Computed values

CuPt-ordered InP0.5As0.5(11-20) (#160), slab thickness = 8.5 Å by PBEsol => computed band gap 1.06 eV
ordered Ge0.6Si0.4(0 0 1) (#141), slab thickness 7.0 Å, H-passivated by HSE06 => computed band gap 2.53 eV; vs expt.: Ge0.6Si0.4 (alloy, amorphous): optical gap = 1.41 eV (film, hydrogenated alloy)
Ti2ZrMoSe7Te (Pm) by HSE06 => computed band gap 0.00 eV
AgCuAl2Se4(1 0 0) (#121), slab thickness = 8.4 Å by HISS+SOC => computed band gap 1.81 eV
BaPtGa (P4/nmm), (100) surface, 11.6 Å film by HSE06 => computed band gap 0.00 eV
ZrInSb2(0 1 0) (#38), slab thickness = 7.9 Å by HSE06 => computed band gap 0.00 eV
Ba7SrGe4As8 (#1) by HSEsol => computed band gap 0.91 eV
LaBrI2 (#63), freestanding sheet, 1-layer by HSE06+D3 => computed band gap 3.58 eV